| Compound | Symmetry | Case | Method | Hole effective mass (harmonic mean over directions) [m_0] |
|---|---|---|---|---|
| CH7Al3O | P-1 | fixed CH7Ga3O cell | DFT-LDA | 0.962 |